Calculated properties

lonsdaleite (C) (P6<sub>3</sub>/mmc, #194) by DFT (LDA) => electron effective mass m* 0.37 mₑ; vs experimental value: C (diamond, Fd-3m): electron mass 0.386 m_e (single crystal, conductivity, time-resolved cyclotron resonance)
HfZrO4 (Pmmn), +0.8% biaxial strain in the (001) plane by DFT-PBE => electron effective mass m* 0.94 mₑ
GeS, sheet, on the lattice of GeSe by DFT (LDA) (remark: doubtful) => electron effective mass m* 0.26 mₑ
rhombohedral LaBiFe<sub>2</sub>O<sub>6</sub> (R3, #146), -4.5% (11-20) biaxial strain by TPSS => electron effective mass m* 1.36 mₑ
MgLa2ZrO6 (P21/c) by DFT-PBEsol (remark: doubtful) => electron effective mass m* 1.41 mₑ
tetragonal SnSi<sub>7</sub>Ge<sub>8</sub> (P-4m2, #115) by DFT-PBEsol (remark: doubtful: the gap is so narrow that the bands may be inverted) => electron effective mass m* 0.29 mₑ
orthorhombic CaAl<sub>2</sub>HfO<sub>6</sub> (Imm2, #44), under uniaxial strain of +1.2% in the [100] direction by DFT (LDA) => electron effective mass m* 1.08 mₑ
Mg2CdZn2O5 (R3m), +3% uniaxial strain along [0001] by mBJ => electron effective mass m* 0.54 mₑ
β-Zn2V2O7 (C2/m), at 6 GPa by DFT (LDA) => electron effective mass m* 1.27 mₑ
trigonal InGa<sub>3</sub>SeS<sub>3</sub> (P3m1, #156) by DFT (LDA) => electron effective mass m* 0.15 mₑ
ScGaAlN3 (I4mm) by DFT-PBEsol (remark: doubtful) => electron effective mass m* 0.24 mₑ
Mo4S7Se (Cm) by GFN1-xTB (tight binding) (remark: doubtful: it relaxed to a cell whose proportions differ from the given one's by over 8%) => electron effective mass m* 0.82 mₑ
rhombohedral SrCaPt<sub>3</sub>O<sub>8</sub> (R3m, #160) by DFT-PBE (remark: doubtful: the k-points may have missed a band edge, or a crossing of bands) => electron effective mass m* 2.12 mₑ
rhombohedral CdGa<sub>2</sub>PbO<sub>6</sub> (R-3, #148), at a pressure of 3 GPa by GLLB-SC => electron effective mass m* 0.31 mₑ
cubic SrSnO<sub>3</sub> (Pm-3m, #221) by DFT-PBE => electron effective mass m* 0.19 mₑ
tetragonal LaBiAl<sub>2</sub>O<sub>6</sub> (I-42m, #121), at a pressure of 1.5 GPa by DFT-PBEsol => electron effective mass m* 0.30 mₑ